First-principles data

Calculations on Ge4N4OS (Cm, no. 8) (ε = +2% along [010], all other strain components zero) with HSE06@PBE yield a calculated band gap of 4.00 eV.
With DFT-LDA, we obtain for Hg2H (P-3m1, no. 164) a calculated band gap of 0.00 eV.
Calculations on SnCSi2O8 (Imm2, no. 44) with HSE06@PBE yield a calculated band gap of 4.28 eV.
With HSE06@PBE, we obtain for ZrHfPb2O6 (P4/mmm, no. 123) (P = 2 GPa) a calculated band gap of 3.51 eV.
With PBEsol0, we obtain for Cd3SeTe2 (Imm2, no. 44) (P = 8 GPa) a calculated band gap of 2.38 eV.
With GGA-PBE, we obtain for ST12 Ge a calculated band gap of 0.28 eV.
With SCAN, we obtain for cubic TiPbO3 (Pm-3m, no. 221) (starting symmetry: Pmmm) a calculated band gap of 2.02 eV.
Calculations on α-WO3 (P4/ncc, no. 130) (P = 4 GPa) with GGA-PBEsol yield a calculated band gap of 1.15 eV. Measurements on WO3 (P21/c) at ambient pressure find a band gap of 2.8 eV (approximate).
Calculations on Sn3O (P312, no. 149) with GGA-PBE yield a calculated band gap of 0.00 eV.
With HSE03, we obtain for w-BN (P6_3mc, no. 186) a calculated band gap of 6.31 eV. Experiment gives BN (hexagonal, P63/mmc) a band gap of 5.9 eV.
With HSE, we obtain for Be3SrO4 (P-62c, no. 190) a calculated band gap of 5.63 eV.
Calculations on CoRuBr6 (P-31m, no. 162) with DFT-LDA yield a calculated band gap of 0.00 eV.